DFT results

We ran optB88-vdW//rev-vdW-DF2 on N* on EtCp-precovered Ru(0001) (1.9 EtCp/nm²) (A = 1.59 nm²) (remark: the same calculation in rev-vdW-DF2 missed its lab check on clean surfaces) and found that its reaction energy of formation from gaseous NH$_{3}$ and gaseous H$_{2}$ is -0.30 eV. When adsorbed CH$_{3}$NHCH on Mo(110) is calculated with r²SCAN+rVV10//rev-vdW-DF2 (remark: the same calculation in rev-vdW-DF2 missed its lab check), the ΔE$_{f}$ (vs. CH$_{4}$(g), NH$_{3}$(g), H$_{2}$(g)) is 1.11 eV.